DFT results

wurtzite cadmium telluride
functional: DFT-PBEsol
bulk modulus: 41 GPa
experimental value: CdTe (phase not stated): bulk modulus = 42.4 GPa (298 K, adiabatic, from measured elastic constants)

ordered HgS0.5Te0.5 (space group P3m1)
functional: B3PW91
calculated band gap: 0.0 eV

Rb2SrSnIBr5 (space group Pmmm)
functional: PBE+D3(BJ)
mean electron mass: 0.25 m_e

AuInPtSn (space group F-43m)
functional: DFT-PBE
volume: 20 Å³/atom